Calculated properties

1. YCo<sub>2</sub>GeC (space group Cmcm): r2SCAN meta-GGA electrons per atom (filled shells, Y 4d) 2.1, electrons per atom (filled shells, Co 3d) 7.8, band centre from the Fermi level (filled shells, Co 3d) -2.28 eV, electrons per atom (filled shells, Ge 4s) 1.4, band centre from the Fermi level (filled shells, Ge 4s) -9.58 eV, electrons per atom (filled shells, Ge 4p) 3.1
2. Ba6RhP (space group R-3): r2SCAN meta-GGA electrons outside the atoms per formula unit 0.12
3. Sr<sub>3</sub>CdO<sub>4</sub> (space group Cmmm): HSE06 hybrid DFT theoretical least direct gap 3.72 eV, theoretical band gap with spin-orbit coupling 3.55 eV
4. C<sub>20</sub>H<sub>14</sub>CdO<sub>10</sub> (space group P-1): r2SCAN+rVV10 energy above hull 195 meV/atom, cohesive energy 5.29 eV/atom, density 2.04 g/cm³